Q: What does r²SCAN + spin-orbit coupling give for SrCu2GeS4 (P3221, No. 154)?
A: The ratio of a-axis electrical conductivity to relaxation time at 900 K without doping is 0.00069 ×10¹⁸ per Ω m s and the ratio of c-axis electrical conductivity to relaxation time at 900 K without doping is 0.00051 ×10¹⁸ per Ω m s.

Q: What does r²SCAN+rVV10 give for Cu4HfTe4 (I-42m) (at 600 K)?
A: The frequency ω at which the normalized cumulative κ_L of 100 nm grains reaches 50% is 37 cm⁻¹ and the frequency ω at which the normalized cumulative κ_L of 100 nm grains reaches 90% is 68 cm⁻¹.